Simulation summary

Compound, Symmetry, Method, CIELAB lightness L*, Color coordinate a*, CIE 1976 b* coordinate, C*ab
orthorhombic Hf2Rh5Ge, Pbam, DFT (r2SCAN), 78, 0.00, 1, 1
monoclinic Zr2IrSi2, C2/m, DFT (r2SCAN), 75, 2, 1, 2
monoclinic Pt8SiB2, C2/m, DFT (r2SCAN), 81, -2, 2, 3
Ni3Sb2Se2, C2/m, DFT (r2SCAN), 81, 0.00, 7, 7
hexagonal Sr2Au3Al6, P-62m, DFT (r2SCAN), 78, 9, 0.00, 9
tetragonal Hf3Se2, I4/mmm, r²SCAN+rVV10, 67, 5, 2, 5
MgRh2Al, Fm-3m, DFT (r2SCAN), 78, -1, 5, 5
tetragonal MgZr3, P4/mmm, DFT (r2SCAN), 81, 2, 0.00, 2
CaSc3Se4, P4/mmm, DFT (r2SCAN), 46, 43, 14, 45
La3Ir2Ga4, C2/m, DFT (r2SCAN), 75, 6, 4, 7
EuBe13, Fm-3c, DFT (r2SCAN), 77, 0.00, 7, 7
rhombohedral Pt2Te4Cl, R-3m, r²SCAN+rVV10, 80, -1, -3, 3
trigonal RhPt2, P-3m1, DFT (r2SCAN), 90, 1, 3, 3
CaPd2Ag3, P6/mmm, DFT (r2SCAN), 76, 2, 10, 10
tetragonal LaCuZnGe2, I-4m2, DFT (r2SCAN), 77, 0.00, -2, 2
orthorhombic BaZn2Al4, Cmmm, DFT (r2SCAN), 87, 1, 2, 2
Ba4Nb14O23, Cmmm, DFT (r2SCAN), 66, 0.00, 9, 9
orthorhombic Ca2Zn2Al, Immm, DFT (r2SCAN), 86, -2, 9, 9
tetragonal Sm2Ru5Ga9, I4/mmm, DFT (r2SCAN), 75, -1, 4, 4
tetragonal Ba2Pd4AuIn3, P-4m2, DFT (r2SCAN), 79, 7, 8, 11
tetragonal RhPdCu6, P4/mmm, DFT (r2SCAN), 82, 1, 4, 4
tetragonal IrPt4Cu3, I4/mmm, DFT (r2SCAN), 87, 0.00, 2, 2
rhombohedral Cr2RhC, R3m, DFT (r2SCAN), 85, 0.00, 3, 3
Sc4CuIn3, P4/mmm, DFT (r2SCAN), 75, -2, 0.00, 2